ZnHgCa₂S₄ (R3m, No. 160) was studied in OFR2, where its volume equals 26.1 Å³ per atom. Within PET-OMAD-S (machine-learned potential), AlZnCuTi (Pmmm, No. 47) is found to have a lowest optical phonon at the zone centre (negative if imaginary) of 131.2 cm⁻¹. gadolinium oxide fluoride (GdOF) (P4/nmm, No. 129) was studied in SevenNet-l3i5+D3(BJ) (machine-learned potential), where its lowest optical phonon at the zone centre (negative if imaginary) equals 79.32 cm⁻¹. Al₄Ni₃Nb (Pm, No. 6) was studied in r²SCAN (remark: without LO-TO splitting), where its top optical phonon equals 421 cm⁻¹.